ordered Ge₀.₂Si₀.₈(101) surface (space group I4₁/amd, no. 141), H-capped slab of thickness 11.5 Å | HSE06 hybrid DFT | theoretical E_g^dir: 1.660 eV